Computed values

1. ScGe2GaSe5 (P3m1, no. 156): HSE06 average DOS within approximately ±0.2 eV of the Fermi level 0.286 states/eV per atom